First-principles data

reaction 3/4 CoSi(s) + SiH3Cl(g) → 3/4 CoSi2(s) + 1/4 SiCl4(g) + 3/2 H2(g) by rev-vdW-DF2 (remark: not checked against measurements) → electronic reaction energy -0.33 eV, reaction free energy with each gas at 1 bar (200 °C) -0.67 eV, reaction free energy with each gas at 1 bar (300 °C) -0.73 eV, reaction free energy with each gas at 1 bar (400 °C) -0.79 eV
Sc–N bond cleavage in Sc(OH)2(H2O)-NHSc(OH)2(H2O) (a cluster model of ScN) by H3PO4 in aqueous solution, 3 extra explicit H2O, [etchant] = 1 M, incoming ligand coordinates to the metal first by r2SCAN-D4/SMD//B3LYP-D4 (remark: this method missed its lab check; no saddle was found, so a constrained structure stands in for it; includes the metal's uptake of water; the metal may hold too few waters; forms with a further bridge, which can be much lower, were left out) → Gibbs energy of the third transition state relative to the separated reactants (Sc-N breaks, 25 °C) -89.0 kJ/mol